Computed values

formula; space group; functional; remark; formation energy [eV per atom]
MoCr4Mg; #216; r²SCAN+rVV10; -; 0.37
TiCo2Ni; #119; GAM; doubtful; -0.14
Hf2SnV2Se10; P-3m1; rVV10; -; -0.78
Ta3Si4Ge2; C2; PET-OMAD-S (machine-learned potential); -; -0.48
LiMgPt3Si; #160; DFT (PBEsol); -; -0.78
KAlTe2; C2/c; SevenNet-l3i5+D3(BJ) (machine-learned potential); -; -0.78
K2NaLiPbO4; #8; MS2; doubtful: it includes the strain energy of another functional's geometry; -1.43
W2V2STe7; #156; MACE-MPA-0 (machine-learned potential); doubtful: it includes the strain energy of another functional's geometry; -0.26
WSnS2Se2; P-6m2; r²SCAN+D3(BJ); -; -0.40
Pt2BiSbAs2; #4; DFT (PBEsol); -; -0.42
Rb2Sc2Sb2S; #139; r2SCAN meta-GGA; -; -1.24
Hf4Ru5Li; #123; r2SCAN meta-GGA; -; -0.59